Calculated properties

At the vdW-DF3-opt2 level, the (010) surface of Ba4Sr3Ca2 in C2/m (10.0 Å film) shows a N(E) within ~0.2 eV of EF of 1.474 states/eV per atom.
At the HSE06 hybrid DFT level, NbMo₃W₂CN₅ in Pm, no. 6 shows a volume of 10 Å³ per atom.